Computed values

Hg2MgHfSe4 (space group P-3m1) by DFT-PBEsol => formation enthalpy -0.60 eV per atom